Computed values

BSE on r2SCAN predicts that Rb2LiAlF6 in P-3m1 has a Li K-edge linear dichroism of 8.6 Mb and an energy of the first Li K-edge peak below the conduction band minimum (BSE) of 0.9 eV.
BSE on r2SCAN gives inverse perovskite LiSrH3 in Pm-3m a Li K-edge linear dichroism of 0.000 Mb and an energy of the first Li K-edge peak below the conduction band minimum (BSE) of -0.5 eV.